Computed values

| Formula | Symmetry | System | Theory | Result |
|---|---|---|---|---|
| FeCo₂Ni₃ | C2/m, no. 12 | - | GGA-PBEsol | lattice constant a 4.246 Å; lattice constant b 7.358 Å; lattice constant c 4.276 Å; density 9.216 g/cm³; mean distance to the nearest neighbour 2.443 Å; β of the conventional cell 109.3 ° |
| Sn2AsI | R-3m | (11-20) surface, 4.2 Å film | DFT-LDA | mean distance to the nearest neighbour 2.786 Å; distance between the film's outermost nuclei 2.368 Å; shortest distance between two atoms 2.697 Å |
| TiNbAlC | P-6m2 | - | DFT-LDA | density of states within about 0.4 eV of the Fermi level 0.354 states/eV per atom |
| breithauptite (NiSb) | P63/mmc | (10-10) surface, 3.4 Å film | GGA-PBE | surface energy 0.77 J/m² |